| crystal | system | theory | remark | ¹⁷O C_Q [MHz] |
|---|---|---|---|---|
| amorphous InGaZnO4 (cooled at 270 K/ps) | O atom (bonded to 2 In and 1 Ga at 1.91 to 2.10 Å), defect-free, quenched sample 4 | HSE06 on r2SCAN geometries | such values missed their lab check; a learned potential made the glass | 5.13 |